{"formula": "α-cristobalite SiO₂(101) surface with 4.9 single silanol groups per nm²", "case": "band of the C-C stretch of CH3 bonded to C (mixed with the symmetric N-C stretch of CH2 bonded to C and N; rock of CH3 bonded to C; the 2nd highest in wavenumber of 3 such; one mode per cell) at the reacting site after the step O-H* + SiMe3(NEt2) → O-SiMe2(NEt2)* + CH4, slab model with a cell area of 1.6 nm²", "xc": "r2SCAN+rVV10", "remark": "such values missed their lab check in r2SCAN+rVV10; the product may have lower forms", "harmonic vibrational frequency [cm-1]": 1020}